Simulation summary

Formula & Case & Method & Remark & Instantaneous slab kinetic energy (t = 1.3 fs) [eV] & Instantaneous slab kinetic energy (t = 11.8 fs) [eV] & Instantaneous slab kinetic energy (t = 22.3 fs) [eV] & Instantaneous slab kinetic energy (t = 34.3 fs) [eV] & Instantaneous slab kinetic energy (t = 37.3 fs) [eV] & Instantaneous slab kinetic energy (t = 47.8 fs) [eV] \\
\hline
amorphous SiO₂ (1.4 free OH nm⁻²) & one impact of a neutral 25 eV Xe atom, θ = 0° from the surface normal, impact parameter b = 0.34 Å (O, depth 0.6 Å) and 1.46 Å (Si, depth 1.2 Å), T_slab = 0 K, depth = 0 at the topmost host atom, negative above & r²SCAN molecular dynamics & the total energy wasn't well conserved; one trajectory, not a mean; a learned potential made the glass & 0.00 & 0.01 & 0.07 & 1.66 & 2.67 & 4.98 \\